At the r2SCAN meta-GGA level, an In atom (bonded to 5 O and 1 H; to 5 O without the defect; 2.04 Å from the defect) at an O vacancy holding one H (charge +1; as H on metal; the missing O was bonded to 2 In, 1 Ga and 1 Zn; nearest metals Ga at 2.0 Å, In at 2.0 Å, In at 2.5 Å, Zn at 2.8 Å and Zn at 3.5 Å) in a-InGaZnO4 at a low density of 4.75 g/cm³ (remark: such values missed their lab check, which had only other elements; a learned potential made the glass) shows an indium-115 quadrupolar coupling C_Q of 331 MHz and an electric field gradient asymmetry parameter of 0.46.